single Cr atom on freestanding 1T-HfS2 monolayer with one S vacancy in the top S layer, where it lands from above, in a periodic sheet of 47 atoms
functional: r2SCAN+rVV10
energy of the highest occupied state referenced to the atom-side vacuum level: -4.88 eV
LUMO energy relative to the vacuum level on the atom's side: -4.78 eV

Fe adatom on a free-standing 1H-MoS2 monolayer with a V_S2 column vacancy (top and bottom S of the same column missing), where it lands, in a periodic sheet of 79 atoms
functional: HSE06+rVV10 on r2SCAN+rVV10 geometries
energy of the highest occupied state referenced to the atom-side vacuum level: -5.53 eV
LUMO energy relative to the vacuum level on the atom's side: -4.44 eV

single Ru atom on free-standing monolayer 1H-MoS2 doped with O at both S sites of one column, where it lands, in a periodic sheet of 81 atoms
functional: HSE06+rVV10 on r2SCAN+rVV10 geometries
energy of the highest occupied state referenced to the atom-side vacuum level: -5.35 eV
LUMO energy relative to the vacuum level on the atom's side: -4.11 eV

single Pt atom on suspended 1H-MoS2 monolayer with a nearest opposite-face pair of S vacancies at 6% biaxial tension, where it lands, in a periodic sheet of 79 atoms
functional: r2SCAN+rVV10
remark: the spin state depends on the k-mesh
energy of the highest occupied state referenced to the atom-side vacuum level: -5.85 eV
LUMO energy relative to the vacuum level on the atom's side: -5.63 eV

1H-MoTe2 monolayer, free-standing, with one top-side Te point vacancy and one Rh atom, where it lands from above, in a periodic sheet of 62 atoms
functional: r2SCAN+rVV10
energy of the highest occupied state referenced to the atom-side vacuum level: -4.88 eV
LUMO energy relative to the vacuum level on the atom's side: -4.38 eV

W adatom on a free-standing 1H-MoTe2 monolayer with a V_Te2 column vacancy (top and bottom Te of the same column missing), where it lands, in a periodic sheet of 61 atoms
functional: r2SCAN+rVV10
energy of the highest occupied state referenced to the atom-side vacuum level: -4.70 eV
LUMO energy relative to the vacuum level on the atom's side: -4.07 eV

Y adatom on free-standing 1L 1H-MoS2 with one top-face S atom exchanged for O, where it lands from above, in a periodic sheet of 81 atoms
functional: r2SCAN+rVV10
energy of the highest occupied state referenced to the atom-side vacuum level: -3.99 eV
LUMO energy relative to the vacuum level on the atom's side: -3.72 eV

one Mn atom on suspended single-layer 1H-WSe2 with a pair of neighbouring V_Se in the upper face, where it lands from above, in a periodic sheet of 79 atoms
functional: r2SCAN+rVV10
energy of the highest occupied state referenced to the atom-side vacuum level: -5.13 eV
LUMO energy relative to the vacuum level on the atom's side: -4.00 eV

single Pt atom on freestanding 1T-HfSe2 monolayer with one Se vacancy in the top Se layer, where it lands from above, in a periodic sheet of 47 atoms
functional: r2SCAN+rVV10
energy of the highest occupied state referenced to the atom-side vacuum level: -5.95 eV
LUMO energy relative to the vacuum level on the atom's side: -4.84 eV

Cu adatom on free-standing 1H-WSe2 monolayer with a W monovacancy, where it lands from above, in a periodic sheet of 80 atoms
functional: r2SCAN+rVV10
energy of the highest occupied state referenced to the atom-side vacuum level: -5.01 eV
LUMO energy relative to the vacuum level on the atom's side: -4.66 eV

In adatom on free-standing 1H-MoS2 monolayer with a MoS_3 vacancy cut from the upper face, one Mo removed with three of its S neighbours, where it lands from above, in a periodic sheet of 77 atoms
functional: r2SCAN+rVV10
energy of the highest occupied state referenced to the atom-side vacuum level: -5.36 eV
LUMO energy relative to the vacuum level on the atom's side: -4.90 eV

isolated Au atom on suspended defect-free single-layer h-BN, strained 6% biaxially in tension, where it lands, in a periodic sheet of 72 atoms
functional: HSE06+rVV10 on r2SCAN+rVV10 geometries
energy of the highest occupied state referenced to the atom-side vacuum level: -5.25 eV
LUMO energy relative to the vacuum level on the atom's side: -3.35 eV

Re adatom on free-standing 1H-MoS2 monolayer with a MoS_3 vacancy cut from the upper face, one Mo removed with three of its S neighbours, where it lands from above, in a periodic sheet of 77 atoms
functional: r2SCAN+rVV10
energy of the highest occupied state referenced to the atom-side vacuum level: -5.71 eV
LUMO energy relative to the vacuum level on the atom's side: -5.30 eV

one Sn atom on a free-standing pristine PtSe2 monolayer with the octahedral 1T structure, where it lands, in a periodic sheet of 48 atoms
functional: r2SCAN+rVV10
energy of the highest occupied state referenced to the atom-side vacuum level: -4.83 eV
LUMO energy relative to the vacuum level on the atom's side: -4.33 eV

one Rh atom on free-standing pristine monolayer MoS2 in the 1H phase, under 4% biaxial tension, where it lands, in a periodic sheet of 81 atoms
functional: HSE06+rVV10 on r2SCAN+rVV10 geometries
energy of the highest occupied state referenced to the atom-side vacuum level: -5.82 eV
LUMO energy relative to the vacuum level on the atom's side: -4.80 eV

single Au atom on free-standing ML 1H-MoSe2 with a pair of nearest-neighbour vacant Se columns, where it lands, in a periodic sheet of 77 atoms
functional: r2SCAN+rVV10
energy of the highest occupied state referenced to the atom-side vacuum level: -5.35 eV
LUMO energy relative to the vacuum level on the atom's side: -4.95 eV